DFT results

With B3LYP-D4/C-PCM with 12 explicit outer waters, we obtain for aqueous [Zn(C7H4O3)(H2O)4] (octahedral, singlet, ligand bound by 1 carboxyl O and 1 phenolic O; ligand, in any protonation state: salicylate) (remark: a structure keeps a stray imaginary mode) a mean Zn–OAr bond length of 2.048 Å, a mean coordination bond length ⟨Zn–O(carboxyl)⟩ of 2.066 Å, an average Zn–O_w bond distance of 2.178 Å, a n_HB donated to outer-shell waters of 8 and a number of hydrogen bonds accepted from outer-sphere water molecules of 7.